First-principles data

orthorhombic ordered Sc$_{3.5}$In$_{1.5}$N in Cmmm, no. 65, temperature: 750 by HSE (remark: without scattering by electrons; metallic, and in good metals electrons carry most of the heat; the lattice part leaves out scattering by electrons, so may be too high) -> lattice thermal conductivity in its best direction at 750 K by the Boltzmann equation in HSE06 3.60 W/(m K), mean lattice thermal conductivity with one isotope of each element at 750 K by the Boltzmann equation in HSE06 2.96 W/(m K), lattice thermal conductivity along a at 750 K by the Boltzmann equation in HSE06 3.43 W/(m K), lattice thermal conductivity along b at 750 K by the Boltzmann equation in HSE06 1.85 W/(m K), lattice thermal conductivity along c at 750 K by the Boltzmann equation in HSE06 3.60 W/(m K)